DFT results

CrVO3 (P1) was studied in r2SCAN+U, where its gap slope with pressure equals -7.6 meV/GPa, its calculated gap slope with log volume equals 1.72 eV, its calculated least direct gap slope with log volume equals 1.71 eV, its log moment slope with log volume equals 0.28 and its hydrostatic bulk modulus equals 228 GPa. Au4Ba5 (P2_1/c, monoclinic) was studied in DFT (r2SCAN), where its resistivity times mean free path along worst axis equals 44.4 ×10⁻¹⁶ Ω m². Within r2SCAN+rVV10, AuScTe2 (Amm2, orthorhombic) is found to have a states at the Fermi level of 0.18 per eV per atom. Cs3F6V (R-3m, rhombohedral) was studied in r2SCAN+U, where its net moment equals 0.2 μB/atom.